Simulation summary

surface reaction Co(CH2CHCH2)(CO)3(ads) → Co(CH2CHCH)(CO)3(ads) + H(ads) on Co/Si-terminated CoSi(100) with 14.1 Si adatoms per nm², 1.56 nm² cell by r²SCAN+rVV10//rev-vdW-DF2 (remark: the same calculation in rev-vdW-DF2 missed its lab check on clean surfaces' barriers; the surface itself rearranges; the clean surface was searched harder than the layer; the slab's lower magnetic state isn't used; the clean surface's cell may differ in width; it binds differently on the clean surface) => ΔΔE_TS (covered − clean, each vs. gas phase) 2.14 eV
gas-phase formation of SiH2IOCH3 and HI from SiH2I2 and CH3OH by protonolysis by transition-state theory with Eckart tunneling on r²SCAN-D4//ωB97X-D3(BJ) (remark: the same calculation in ωB97M-V missed its lab check on rates; a lower saddle may exist) => log10 of the bimolecular rate constant in cm³/(molecule·s) at 100 °C (high-pressure limit) -20.8, log10 of the bimolecular rate constant in cm³/(molecule·s) at 200 °C (high-pressure limit) -19.5, log10 of the bimolecular rate constant in cm³/(molecule·s) at 300 °C (high-pressure limit) -18.6, log10 of the bimolecular rate constant in cm³/(molecule·s) at 400 °C (high-pressure limit) -17.9
silica, oxygen recoil atom, α-quartz structure, bonded to 2 Si, 180-atom cell at 0 K, kicked along [0.45 0.55 -1 -0.62], 48° from pointing at a bonded neighbour, on a line that passes 0.6 Å from the O atom 4.5 Å ahead by r²SCAN molecular dynamics (remark: this method missed its lab check in oxides) => threshold displacement energy for any permanent damage 21.6 eV, displacement threshold energy E_d for creating a Frenkel pair of any atom 21.6 eV
missing O atom near the interface of a SiO2 film on Si(110), 0.6 Å into the amorphous SiO2 from interface 2, at a site bonded to 2 Si, Fermi level at the VBM of Si, against O2 molecules by HISS (remark: one site in one model; not converged with the cell's size; not checked against measurements) => formation energy, charge state +2 7.25 eV
monoclinic HfO2 in P21/c, La on Hf's site next to interstitial H, charge +1, spin 1/2, about C1 symmetry, nucleus: Hf with 7 O at 2.02 to 2.47 Å, 2.05 Å from the atom with the most spin by r²SCAN on HSE06 geometries (remark: the isotropic part lacks core polarization) => isotropic hyperfine coupling constant of ¹⁷⁷Hf -18.9 MHz, ¹⁷⁷Hf anisotropic hyperfine parameter b (A∥ = a + 2b) -0.84 MHz
wurtzite Al0.67Sc0.33N with Ga on 33.3% of the cation sites, stress-free, one quasi-random Sc16Al16Ga16N48 cell, uniform polarization reversal through the layered hexagonal structure by r²SCAN+rVV10 => volume per cation site at the transition state 22.59 Å3, axial ratio c/a at the transition state 1.281, computed band gap E_g (at the transition state) 2.13 eV
NbCl5 on the bare ruthenium (0001) surface, coverage 0.99 per nm², intact by vdW-DF2 => shortest bond length between an Nb atom of the adsorbate and an Ru atom of the surface 2.54 Å
diamond cubic silicon, V_{Si}-V_{Si} associate, in its lowest form at each charge by hybrid DFT (HSE06) (remark: the spin is unsure) => (+/0) defect level above the top of the valence band 0.17 eV, pressure derivative of the (+1/0) level position above the valence-band maximum -25 meV/GPa, rate of change with pressure of E_C − E_T for the (+1/0) level 7 meV/GPa
hydroxylated monoclinic-phase ZrO2 (-111), bridging OH site density 4.5 per nm², reaction O-H* + SiH2(NEt2)2 → O-SiH2(NEt2)* + HNEt2 (first ligand exchange), 1.33 nm² cell by HSE06-D3(BJ)//r²SCAN+rVV10 (remark: r2SCAN+rVV10 missed its lab check on barriers; a higher saddle may lie on the way; the by-product is still bonded) => barrier for the back reaction of the adsorbed products 0.01 eV
wurtzite gallium nitride in P63mc, Na_{Ga}, charge -1, spin 1/2, about Cs symmetry, nucleus: Ga with 4 N at 1.93 to 1.95 Å, 1.95 Å from the atom with the most spin by PBEsol on HSE06 geometries => ⁶⁹Ga quadrupole coupling constant 11.3 MHz, site spin magnetisation (Voronoi-cell integration) 0.000 electrons
amorphous indium-gallium oxide (1:1 In:Ga), O atom (bonded to 1 In and 2 Ga at 1.84 to 2.08 Å), defect-free, quenched sample 4 by DFT (r2SCAN) (remark: such values missed their lab check; a learned potential made the glass) => NQCC C_Q for ¹⁷O 5.55 MHz, electric-field-gradient (EFG) asymmetry η 0.45
the reaction CH2CCH2* → CH2CCH* + H* on Al/Ir-terminated IrAl(110) by optB88-vdW//rev-vdW-DF2 (remark: the same calculation in rev-vdW-DF2 missed its lab check) => activation barrier relative to the adsorbed reactant 0.73 eV, apparent activation barrier, referenced to the gas-phase reactant -0.99 eV
4H-SiC in P63mc, Ga on C's site, 4H polytype, hexagonal (h) C site, charge +1, 2 unpaired electrons, no free-carrier scattering, 1e20 defects/cm³, averaged over directions by r²SCAN + T-matrix and Boltzmann transport (remark: this method missed its lab check on dopants that give free carriers; the defect's scattering is probably a little low; leaves out scattering by the defect's spin or reorientation) => κ_ph at 300 K for a 20 nm phonon-boundary scattering length 21.7 W/(m K), κ_ph at 300 K for a 100 nm phonon-boundary scattering length 40.3 W/(m K), κ_ph at 300 K for a 1000 nm phonon-boundary scattering length 62.6 W/(m K)
InGaZnO4 (amorphous), O atom (bonded to 2 In, 1 Ga and 1 Zn; 3.52 Å from the defect) at an O vacancy (charge +2; the missing O was bonded to 2 In and 1 Zn; nearest metals Zn at 2.0 Å, In at 2.1 Å, In at 2.3 Å, Zn at 2.7 Å and Zn at 3.1 Å) by HSE06 on r²SCAN geometries (remark: such values missed their lab check; a learned potential made the glass) => NQCC C_Q for ¹⁷O -2.84 MHz
Mo in Im-3m, free-standing 0.67 nm thick (110) film, 3 atomic layers, with 7.1 N atoms/nm² adsorbed in an ordered layer on the top face, 300 K, current along [1-1-1] by PBEsol on rescaled r²SCAN geometries (remark: not checked against measurements) => G_ball/W (ΔE_F = -0.2 eV) 9.27 G₀/nm, G_ball/W (ΔE_F = -0.1 eV) 8.98 G₀/nm, G_ball/W (ΔE_F = +0.1 eV) 9.09 G₀/nm, G_ball/W (ΔE_F = +0.2 eV) 9.22 G₀/nm
nickel disilicide, B-steps, running along a close-packed direction with triangular microfacets, on the (111) surface, fluorite structure, unreconstructed, terrace ending in a whole Si-Ni-Si layer, one layer high, from the vicinal (110) surface with terraces 4.4 Å wide, second lowest-energy edge termination in PBEsol at midway chemical potentials, whose least coordinated atom is Ni with 4 neighbours, with 1 fewer Si atom per period than the crystal and its terraces would have, for the Ni atom with 4 neighbours within 2.80 Å by DFT-PBEsol => displacement Δz from the ideal bulk site along the outward normal of the vicinal surface -0.15 Å, average change from bulk in the lengths of bonds to neighboring atoms -4.7 %, centre of gravity of the occupied d states referenced to the Fermi energy -2.33 eV
elementary step CO2* → CO* + O* on Si-terminated MoSi2(112) (tetragonal phase) at an initial O* coverage of 12.1 nm⁻², 1.24 nm² cell by harmonic transition-state theory on r²SCAN+rVV10//rev-vdW-DF2 (remark: the same calculation in rev-vdW-DF2 missed its lab check on clean surfaces' barriers; the layer has a lower arrangement that the search missed; the barrier may be too high, as the path starts above the reactants' lowest state; the surface itself rearranges; the layer rearranges into a higher form than its reference, and a lower one may exist; may include a further rebuilding of the surface) => log10 of the reactive sticking coefficient at 300 °C, neglecting site blocking by the layer -6.8
gaseous tetraethoxozirconium (Zr(OEt)4), O atom (bonded to C and Zr; one of 4 alike), isolated molecule by r²SCAN+rVV10 => r(O-C) 1.40 Å, r(O-Zr) 1.94 Å
reaction IrCp(CO)2* → Ir(cyclo[CCHCHCHCH])(CO)2* + H* on Ir(211) by optB88-vdW//rev-vdW-DF2 (remark: the same calculation in rev-vdW-DF2 missed its lab check; a pose with a barely broken bond is lower; it probably has a faster way to split) => activation barrier relative to the adsorbed reactant 0.69 eV
gaseous Ni(O2CH), name: (formato)nickel by ωB97M-V//ωB97X-D3(BJ) => spin multiplicity of the lowest electronic state 2
gas-phase reaction SiMe(OMe)3 + HF → SiF(OMe)3 + CH4 by ωB97M-V//PBE0-D3(BJ) (remark: not checked against measurements; the barrier from the reactants' complex may be much higher) => single-step enthalpy barrier at 298 K from separated reactants 131.4 kJ/mol, one-step free-energy barrier at T = 298 K and p = 1 bar, measured from the isolated reactants 179 kJ/mol, one-step free-energy barrier at T = 500 K and p = 1 bar, measured from the isolated reactants 212 kJ/mol, one-step free-energy barrier at T = 700 K and p = 1 bar, measured from the isolated reactants 243 kJ/mol
WSi2, (2 2 -1) surface, C11b structure, unreconstructed, vicinal to (110), second lowest-energy edge termination in PBEsol at midway chemical potentials, whose least coordinated atom is Si with 5 neighbours, stoichiometric by RPBE on rescaled PBEsol geometries (remark: not checked against measurements) => γ_surf 2.20 J/m2
clean W(110), C atom (bonded to 2 H and 2 C) of intact adsorbed EtCOOH, coverage 0.88 per nm² by RPBE ΔSCF on r²SCAN+rVV10 geometries (remark: its lab check passed, but had no case like this) => C 1s core-level binding energy relative to E_F (calibrated against one experimental peak) 285.04 eV
the sublimation 1/2 Re2(CO)10(s) → ReC5O5(g), molecular crystal, space group C2/c, 2 formula units per primitive cell by rev-vdW-DF2 (remark: this method missed its lab check on differences between like compounds; this functional's sublimation energies depend on the pseudopotentials) => sublimation energy excluding zero-point and thermal contributions 158.0 kJ/mol, enthalpy of sublimation at 298 K 152.0 kJ/mol
chlorine at the coincidence-lattice interface of copper (111) with the (0001) face of β-phase Si3N4, one solute atom per 0.50 nm², matched at 9:1 surface cells, rotated by 0°, Si3N4 strained by -0.3% and -0.3% by DFT (r2SCAN) (remark: not checked against measurements; an idealized interface, with no sites tried inside the Si3N4; the conductor would break within itself first; the fracture surfaces are metastable) => solute free-surface segregation energy, Cu fracture surface vs bulk Cu substitutional site (negative if favourable) -4.31 eV
tantalum disilicide in P6222, N_{i} by DFT (r2SCAN) => relaxation volume in a 243-site supercell 10.4 Å3, d_min(defect–Si) 1.72 Å, Bader charge on the N point-defect atom -2.24 e
the gas-phase dissociation WO(OMe)2 → W(OMe)2 + O by CCSD(T)//ωB97X-D3(BJ) (remark: not checked against measurements; a ground state's spin is unsure) => dissociation energy at 0 K 7.47 eV
reaction Cu(hfac)(vtms)* → Cu(vtms)* + hfac* on Cu(111), hfac: hexafluoroacetylacetonate, vtms: vinyltrimethylsilane, SiC5H12 by harmonic transition-state theory on optB88-vdW//rev-vdW-DF2 (remark: the same calculation in rev-vdW-DF2 missed its lab check on barriers; a lower minimum than the products' lies just after the saddle) => log10 of the reverse rate coefficient in s⁻¹ per surface site at 300 °C, for unit coverages of the reacting species 13.1
α-Al2O3 in R-3c, vacancy of Al, charge -1, spin 1, about C1 symmetry, nucleus: Al with 6 O at 1.76 to 2.08 Å, 1.94 Å from the atom with the most spin, mean of 2 alike by DD-PBE0 on HSE06 geometries (remark: the isotropic part lacks core polarization) => a_iso(²⁷Al) -7.75 MHz, ²⁷Al anisotropic hyperfine constant b (A∥ = a + 2b) 0.69 MHz
wurtzite GaN containing 25 at.% dysprosium relative to total cations, stress-free, one quasi-random Ga36Dy12N48 cell by DFT-PBEsol (remark: not checked against measurements) => kt2 (electromechanical coupling) 7.3 %
gaseous ZrCl3Br by PBE0-D3(BJ) => Zr-L bond length (L bound through Cl) 2.315 Å, Zr-L bond length (L bound through Br) 2.466 Å, intrinsic atomic orbital (IAO) charge of the central Zr atom 1.22 e, Q_Bader of the central Zr 2.33 e
Ga2O3 (amorphous), O atom (bonded to 2 Ga; 3.56 Å from the defect) at interstitial H (charge +1; as a hydroxyl; nearest metals Ga at 2.4 Å, Ga at 2.5 Å, Ga at 2.7 Å, Ga at 3.1 Å and Ga at 3.3 Å) by LAK on r²SCAN geometries (remark: such values missed their lab check; a learned potential made the glass; includes a lasting rearrangement of the glass) => NQCC C_Q for ¹⁷O -5.57 MHz